Simulation summary

C adatom on Rh(111) already carrying 9.9 CO species/nm², 1.01 nm² cell by optB88-vdW//rev-vdW-DF2 (remark: the same calculation in rev-vdW-DF2 missed its lab check on clean surfaces) → reaction energy of formation from gaseous CH$_{4}$ and gaseous H$_{2}$ 2.15 eV, adsorption energy difference from the bare surface (positive if weaker) 0.69 eV
interstitial O in amorphous In-Ga-Zn oxide (In:Ga:Zn = 1:2:1), at a site where it rests at charge 0 as a peroxide ion, with O bonded to Zn at 2.08 Å, Ga at 2.17 Å, In at 2.22 Å, and O bonded to Ga at 2.12 Å, In at 2.18 Å, Fermi level at the conduction band minimum, against ½O2 by DD-PBE0 (remark: a learned potential made the glass; not checked against measurements, and a related check on crystals missed; one site in one model) → charged-state formation energy (q = 0) 1.15 eV, charged-state formation energy (q = -2) -2.28 eV
CH$_{3}$C(C)C(CH)(CH$_{3}$)O adsorbed on the Ru (0001) facet by RPBE//rev-vdW-DF2 (remark: the same calculation in rev-vdW-DF2 missed its lab check) → formation energy relative to CH$_{4}$(g), H$_{2}$O(g) and H$_{2}$(g) 7.46 eV
one added water molecule (whole or as two hydroxyls) in amorphous In2O3, at a site beside a void where it rests at charge 0 as two hydroxyls, with O bonded to In at 2.15 Å, In at 2.17 Å, In at 2.19 Å, and O bonded to In at 2.14 Å, In at 2.17 Å, Fermi level at the conduction band minimum, against water vapour by DFT-r2SCAN (remark: a learned potential made the glass; not checked against measurements, and a related check on crystals missed; without dispersion; one site in one model) → charged-state formation energy (q = 0) -1.22 eV
SiHCl2 adsorbed on Si-terminated tetragonal MoSi2(112) precovered with 19.4 Mo per nm², 1.24 nm² cell by RPBE//rev-vdW-DF2 (remark: the same calculation in rev-vdW-DF2 missed its lab check on clean surfaces; a pose with a barely broken bond is lower; an adsorbed state may be short-lived) → formation energy relative to HCl(g), SiH$_{4}$(g) and H$_{2}$(g) -3.17 eV
N dopant at the O site of amorphous In-Ga-O with cation ratio In:Ga = 1:2, at an O site originally bonded to Ga at 1.88 Å, Ga at 1.91 Å, Ga at 1.95 Å, Fermi level at the conduction band minimum, against ½N2 and ½O2 by DFT-r2SCAN (remark: a learned potential made the glass; not checked against measurements, and a related check on crystals missed; one site in one model) → charged-state formation energy (q = +1) 5.28 eV, charged-state formation energy (q = -1) 3.49 eV
Ni(CH3CH(CH3)NCHCHNC(CH3)CH3)(iPr-dad) adsorbed on Ni/Si-terminated NiSi(111), iPr-dad: 1,4-diisopropyl-1,4-diazabutadiene by r2SCAN+rVV10//rev-vdW-DF2 (remark: the same calculation in rev-vdW-DF2 missed its lab check) → formation energy relative to Ni(s), CH$_{4}$(g), NH$_{3}$(g) and H$_{2}$(g) 13.71 eV
interstitial O in amorphous InGaZnO4 (cooled at 270 K/ps), at a site where it rests at charge 0 as a peroxide ion, with O bonded to In at 2.18 Å, In at 2.21 Å, and O bonded to In at 2.11 Å, Fermi level at the conduction band minimum, against ½O2 by DFT-HSE06 (remark: a learned potential made the glass; not checked against measurements, and a related check on crystals missed; a single hole may be bound too weakly; one site in one model) → charged-state formation energy (q = -1) 0.63 eV
SiH$_{2}$CH$_{3}$/IrSi(011), Si-terminated, axes b < a < c by rev-vdW-DF2 (remark: this method missed its lab check) → formation energy relative to CH$_{4}$(g), SiH$_{4}$(g) and H$_{2}$(g) -1.34 eV
SiH$_{3}$SiH$_{2}$ on Si-precovered Mo(110) (10.7 Si/nm²), 1.12 nm² cell by optB88-vdW//rev-vdW-DF2 (remark: the same calculation in rev-vdW-DF2 missed its lab check on clean surfaces) → reaction energy of formation from gaseous SiH$_{4}$ and gaseous H$_{2}$ -0.92 eV, adsorption energy difference from the bare surface (positive if weaker) 1.18 eV
SiH$_{2}$Cl adsorbed on the Si-terminated HfSi(210) surface (b < c < a) by r2SCAN+rVV10//rev-vdW-DF2 (remark: the same calculation in rev-vdW-DF2 missed its lab check) → formation energy relative to SiH$_{4}$(g), HCl(g) and H$_{2}$(g) -2.11 eV
self-trapped holes (a peroxide at charge +2) in amorphous In-Ga-Zn oxide (In:Ga:Zn = 2:1:2), on atoms within a few Å of an O site at the top of the valence band, originally bonded to In at 2.06 Å, In at 2.08 Å, Zn at 2.09 Å, Zn at 2.20 Å, Fermi level at the conduction band minimum, against the perfect film by DFT-r2SCAN (remark: a learned potential made the glass; not checked against measurements, and a related check on crystals missed; a single hole may be bound too weakly; one site in one model; a lower form of another sort isn't counted; the holes would rather be in the valence band) → charged-state formation energy (q = +1) 1.32 eV
SiClI2 adsorbed on Sc/Si-terminated ScSi(010) (axes c < a < b) by RPBE//rev-vdW-DF2 (remark: the same calculation in rev-vdW-DF2 missed its lab check; the program warned about an electronic state) → E$_{f}$ (vs. HCl(g), SiH$_{4}$(g), HI(g), H$_{2}$(g)) -3.73 eV
interstitial O$_{2}$ molecule in a-InGaZnO of composition In:Ga:Zn = 1:3:2, at a site beside a void where it rests at charge 0 as a triplet O2 molecule, with O bonded to no metal, and O bonded to no metal, Fermi level at the conduction band minimum, against O2 gas by HSE06 (relaxed in HSE06) (remark: a learned potential made the glass; not checked against measurements, and a related check on crystals missed; without dispersion; one site in one model) → charged-state formation energy (q = 0) 0.98 eV, charged-state formation energy (q = -1) 0.32 eV, charged-state formation energy (q = -2) -0.85 eV
one absorbed water molecule (undissociated or split into a hydroxyl pair) in an amorphous oxide with cation ratio In:Ga:Zn = 1:1:2, at a site beside a void where it rests at charge 0 as two hydroxyls, with O bonded to Ga at 1.86 Å, In at 2.21 Å, and O bonded to Zn at 1.96 Å, Zn at 2.11 Å, In at 2.22 Å, Fermi level at the conduction band minimum, against water vapour by DD-PBE0 (remark: a learned potential made the glass; not checked against measurements, and a related check on crystals missed; without dispersion; one site in one model) → charged-state formation energy (q = 0) -0.99 eV
F_O in amorphous In-Ga-Zn-O (In:Ga:Zn = 1:1:4), at an O site originally bonded to Zn at 1.94 Å, Zn at 1.99 Å, Zn at 2.01 Å, Zn at 2.02 Å, Fermi level at the conduction band minimum, against ½F2 and ½O2 by HSE06 (relaxed in HSE06) (remark: a learned potential made the glass; not checked against measurements; one site in one model; may include the glass's own relaxation) → charged-state formation energy (q = +1) -0.78 eV
Cl on O's site in amorphous In-Ga-Zn oxide (In:Ga:Zn = 2:1:1), at an O site originally bonded to Zn at 1.94 Å, In at 2.12 Å, In at 2.14 Å, In at 2.19 Å, Fermi level at the conduction band minimum, against ½Cl2 and ½O2 by DD-PBE0 (remark: a learned potential made the glass; not checked against measurements; one site in one model; includes a lasting rearrangement of the glass) → charged-state formation energy (q = +1) 2.37 eV, charged-state formation energy (q = -1) 2.69 eV
atomic O adsorbate/Ti$_{5}$Si$_{3}$(0001) (mixed Si/Ti termination) by rev-vdW-DF2 (remark: this method missed its lab check; the program warned about an electronic state; an adsorbed atom has sunk below the surface) → reaction energy of formation from gaseous H$_{2}$O and gaseous H$_{2}$ -3.50 eV
interstitial C near the interface of SiO2 on 4H-SiC(11-20), 0.9 Å into the amorphous SiO2 from interface 1, bonded to 1 C + 1 O at charge +2, bonded to 1 O at charge -2, Fermi level at the VBM of 4H-SiC, against graphite by HISS (remark: one site in one model; includes a wider rearrangement of the stack; not checked against measurements) → ΔH$_{f}$ (q = +1) 1.12 eV
silicon vacancy near the interface between SiO$_{2}$ and Si(001) in model 3, 8.8 Å into the Si from interface 2, at a site bonded to 4 Si, Fermi level at the VBM of Si, against Si by HISS (remark: one site in one model; the defect moves or rebonds away from this site; not checked against measurements) → ΔH$_{f}$ (q = -1) 5.38 eV
adsorbed SiH$_{2}$N(CH$_{3}$)$_{2}$ on Si–Ti-terminated C54-TiSi$_{2}$(131) (lattice constants ordered a < b < c) by RPBE//rev-vdW-DF2 (remark: the same calculation in rev-vdW-DF2 missed its lab check) → E$_{f}$ (vs. CH$_{4}$(g), NH$_{3}$(g), SiH$_{4}$(g), H$_{2}$(g)) 0.94 eV
cyclo[CH(SiH)CHCHCHCH] on Ru/Si-terminated CsCl-type RuSi(110) by optB88-vdW//rev-vdW-DF2 (remark: the same calculation in rev-vdW-DF2 missed its lab check) → formation energy relative to SiH$_{4}$(g), CH$_{4}$(g) and H$_{2}$(g) 4.35 eV
AlH(N(CH3)3) adsorbed on Ni(111) by rev-vdW-DF2 (remark: this method missed its lab check; some starts fell apart, so it may be short-lived) → formation energy relative to Al(s), CH$_{4}$(g), NH$_{3}$(g) and H$_{2}$(g) 0.29 eV
Ir(CH2CHCH2)(CO)2 adsorbed on Ir(111) by RPBE//rev-vdW-DF2 (remark: the same calculation in rev-vdW-DF2 missed its lab check) → formation energy relative to Ir(s), CH$_{4}$(g), H$_{2}$O(g) and H$_{2}$(g) 6.15 eV
interstitial F in non-crystalline In-Zn oxide of metal ratio In:Zn = 1:5, at a site where it rests at charge -1 as a fluoride ion, with F bonded to In at 2.13 Å, In at 2.38 Å, Fermi level at the conduction band minimum, against ½F2 by DD-PBE0 (remark: a learned potential made the glass; not checked against measurements; one site in one model) → charged-state formation energy (q = -1) -3.60 eV
SiH* on Co/Si-terminated CoSi(100) with Si* preadsorbed at 12.8 nm⁻², 1.17 nm² cell by optB88-vdW//rev-vdW-DF2 (remark: the same calculation in rev-vdW-DF2 missed its lab check on clean surfaces; the surface itself rearranges; the layer rearranges into a higher form than its reference, and a lower one may exist) → reaction energy of formation from gaseous SiH$_{4}$ and gaseous H$_{2}$ 0.35 eV, adsorption energy difference from the bare surface (positive if weaker) 0.65 eV
SiOH adsorbed on the W (110) facet by RPBE//rev-vdW-DF2 (remark: the same calculation in rev-vdW-DF2 missed its lab check) → formation energy relative to H$_{2}$O(g), SiH$_{4}$(g) and H$_{2}$(g) -2.00 eV
cyclo[CH(SiH$_{2}$)CHCHCHCH] adsorbate on the Si-terminated (10-12) surface of TaSi$_{2}$ by rev-vdW-DF2 (remark: this method missed its lab check) → formation energy relative to SiH$_{4}$(g), CH$_{4}$(g) and H$_{2}$(g) 3.94 eV
one absorbed water molecule (undissociated or split into a hydroxyl pair) in an amorphous oxide with cation ratio In:Ga:Zn = 3:2:1, at a site beside a void where it rests at charge 0 as two hydroxyls, with O bonded to Ga at 1.88 Å, In at 2.24 Å, and O bonded to Ga at 1.98 Å, In at 2.19 Å, In at 2.37 Å, Fermi level at the conduction band minimum, against water vapour by HISS (remark: a learned potential made the glass; not checked against measurements, and a related check on crystals missed; without dispersion; one site in one model) → charged-state formation energy (q = 0) -1.35 eV
F_O in amorphous In-Ga-Zn-O (In:Ga:Zn = 4:1:1), at an O site originally bonded to Ga at 1.98 Å, Zn at 2.05 Å, In at 2.11 Å, In at 2.21 Å, Fermi level at the conduction band minimum, against ½F2 and ½O2 by DFT-r2SCAN (remark: a learned potential made the glass; not checked against measurements; one site in one model; may include the glass's own relaxation) → charged-state formation energy (q = +1) -1.26 eV
interstitial Cl in non-crystalline Ga-Zn oxide of metal ratio Ga:Zn = 5:1, at a site where it rests at charge -1 as a chloride ion, with Cl bonded to Ga at 2.38 Å, Ga at 2.44 Å, Zn at 2.82 Å, Fermi level at the conduction band minimum, against ½Cl2 by DFT-r2SCAN (remark: a learned potential made the glass; not checked against measurements; one site in one model) → charged-state formation energy (q = -1) -1.44 eV
interstitial O in non-crystalline In-Zn oxide of metal ratio In:Zn = 2:1, mean over 4 sites with 2 In + 2 Zn around the defect's anion, Fermi level at the conduction band minimum, against ½O2 by DFT-HSE06 (remark: a learned potential made the glass; not checked against measurements, and a related check on crystals missed) → charged-state formation energy (q = -2) -0.38 eV